We ran DFT (r2SCAN) on CaMnRhGe2 (calcium manganese rhodium germanide) in I-4m2, tetragonal and found that its mean Bader basin volume (Ca) is 13.5 Å³, its mean Bader basin volume (Mn) is 13.3 Å³, its mean Bader basin volume (Rh) is 21.1 Å³ and its mean Bader basin volume (Ge) is 21.1 Å³.